Within DFT-r2SCAN, Y₃Ir₂ (space group R3̄) is found to have a volume-normalized absorption cross section of a small nanosphere in water (400–700 nm) of 13 μm²/μm³ and a volume-normalized absorption cross section of a small nanosphere in water (700–1350 nm) of 5.0 μm²/μm³.
Within DFT-HSE06, LiAgBr₄ (space group C2/c) is found to have a calculated min. direct gap of 1.35 eV and a calculated SOC-corrected band gap of 1.05 eV.
Within DFT-r2SCAN, Y₆BiP₃Se₂ (space group C2/m) is found to have a real part of the dielectric function at 633 nm of 6.3 and an optical dielectric constant (imaginary part, 633 nm) of 5.2.
C₁₅H₁₈N₂O₂S (space group P1̄) was studied in r2SCAN+rVV10, where its n-type DOS effective mass equals 12 mₑ, its electron effective density of states (Nc) at 300 K equals 1.1e+21 cm⁻³, its energy separation between the two lowest conduction bands equals 0.02 eV, its hole effective mass mh* equals 16 mₑ, its hole density-of-states effective mass equals 7.0 mₑ and its effective density of states in the valence band at 300 K equals 4.6e+20 cm⁻³.
Mg₂PH (space group R3̄m) was studied in DFT-r2SCAN, where its Bader partial charge averaged over Mg sites equals 1.64 e, its Bader partial charge averaged over P sites equals -2.44 e and its Bader partial charge averaged over H sites equals -0.84 e.
Within DFT-HSE06, TbH₂I (space group R3̄m) (remark: 4f levels left out) is found to have a calculated min. direct gap of 2.66 eV, a calculated SOC-corrected band gap of 2.25 eV and a calculated minimum direct band gap with spin-orbit coupling of 2.59 eV.
Within DFT-r2SCAN, Ni₂AlSi (space group P4/mmm) is found to have an avg. Im ε_inter for λ from 800 to 2500 nm of 14.
C₁₂H₁₅N₃S₂ (space group Cc) was studied in r2SCAN+rVV10, where its n-type DOS effective mass equals 12 mₑ, its electron effective density of states (Nc) at 300 K equals 1.1e+21 cm⁻³, its energy separation between the two lowest conduction bands equals 0.00 eV, its hole effective mass mh* equals 36 mₑ, its hole density-of-states effective mass equals 21 mₑ and its effective density of states in the valence band at 300 K equals 2.4e+21 cm⁻³.
AgPd₂F₆ (space group C2/m) was studied in DFT-r2SCAN, where its n-type DOS effective mass equals 0.87 mₑ, its electron effective density of states (Nc) at 300 K equals 2e+19 cm⁻³, its energy of the next same-spin conduction band above the lowest conduction band equals 1.23 eV, its opposite-spin CB edge relative to the overall CB minimum equals 1.25 eV, its hole effective mass mh* equals 3.3 mₑ and its hole density-of-states effective mass equals 2.4 mₑ.
Within r2SCAN+U, Y₂MgCrO₆ (space group P1̄) is found to have an electron effective mass at 3° from the a axis of 1.6 mₑ, a me* at 9° from the (010) plane normal of 7.7 mₑ and an electron effective mass at 11° from c* of 42 mₑ.
ScZr5Ru6 (space group Cmmm) was studied in DFT-r2SCAN, where its ΔHf equals -0.73 eV atom⁻¹.
Within r2SCAN+rVV10 shifted to the HSE06 gap, KBiSn₂F₈ (space group P2/m) is found to have a long-wavelength limit of the optical refractive index n∞ of 1.81, an ε∞ of 3.29, a n at 589 nm of 1.86, an optical anisotropy Δn in the long-wavelength limit of 0.103, a birefringence value (Δn) at λ = 589 nm of 0.137 and an Abbe no. of 22.
LaRh2O6 (space group P-31m) was studied in DFT-r2SCAN, where its elastic stiffness C11 equals 238 GPa, its elastic stiffness C12 equals 143 GPa, its elastic stiffness C13 equals 112 GPa, its elastic stiffness C33 equals 165 GPa, its elastic stiffness C44 equals 54.4 GPa and its elastic stiffness C15 equals 17.7 GPa.
Within DFT-r2SCAN, Y₂Pt₄Zn₃Ga (space group P4̄m2) is found to have a real part of the dielectric function at 633 nm of -9.5 and an optical dielectric constant (imaginary part, 633 nm) of 14.
Rb₂MnS₂ (space group Ibam) was studied in r2SCAN+rVV10, where its mh* (∥ c) equals 3.3 mₑ, its mh* (∥ b) equals 16 mₑ and its a-axis hole mass mh,a equals 24 mₑ.
Within r2SCAN+rVV10, Ca5Ge2Te2 (space group Cmce) is found to have an occupation n_4s per Ge atom of 1.6, a centroid of the occupied Ge 4s PDOS (E_VBM = 0) of -7.46 eV, an occupation n_4p per Ge atom of 4.1, a centroid of the occupied Ge 4p PDOS (E_VBM = 0) of -1.12 eV, an occupation n_5s per Te atom of 1.8 and a centroid of the occupied Te 5s PDOS (E_VBM = 0) of -11.25 eV.
GeSbSe (space group C2/m) was studied in r2SCAN+rVV10, where its elastic stiffness C46 equals -6.0 GPa.
Within DFT-r2SCAN, V₁₂InAl₃ (space group Pmmm) is found to have a ΔHf of -0.13 eV atom⁻¹.
BaMnV₂O₈ (space group P3̄) was studied in r2SCAN+U, where its barium electric field gradient (Vzz) equals -6.56 ×10²¹ V/m², its quadrupole asymmetry parameter for barium equals 0.00, its size of the Ba NMR quadrupolar coupling CQ equals 37.4 MHz, its highest NQR transition frequency for Ba equals 18.7 MHz, its manganese electric field gradient (Vzz) equals -0.83 ×10²¹ V/m² and its quadrupole asymmetry parameter for manganese equals 0.00.
YMgPt4Al2 (space group R-3m) was studied in DFT-r2SCAN, where its V/N equals 16.9 Å3/atom.
Ga₂SnCl₈ (space group C2/m) was studied in r2SCAN+rVV10, where its mean Ga Bader volume equals 10.9 Å3, its mean Sn Bader volume equals 22.9 Å3 and its mean Cl Bader volume equals 32.0 Å3.
Ba₂CaO₂Cl₂ (space group I4/mmm) was studied in DFT-r2SCAN, where its splitting of the top two valence bands equals 0.00 eV.
Sc₂Mg₃Zn₃ (space group R3m) was studied in DFT-r2SCAN, where its bandwidth of hyperbolic dispersion equals 0.00 eV and its avg. Im ε_inter for λ from 800 to 2500 nm equals 27.
Within DFT-r2SCAN, MgAg₅Au₅ (space group P1̄) is found to have a calculated SOC-corrected band gap of 0.00 eV.